Simulation summary

- amorphous InGaZnO4 of low density (5.53 g/cm³), O atom (bonded to 1 Ga and 2 Zn; 3.20 Å from the defect) at an O vacancy holding two H (charge +2; as one H on metal and a hydroxyl; the missing O was bonded to 1 Ga and 2 Zn; nearest metals Ga at 2.1 Å, Zn at 2.2 Å, Zn at 2.5 Å, Zn at 3.3 Å and Ga at 3.9 Å): r²SCAN (remark: such values missed their lab check; a learned potential made the glass) quadrupole coupling C_Q of ¹⁷O 5.28 MHz, field-gradient asymmetry η 0.40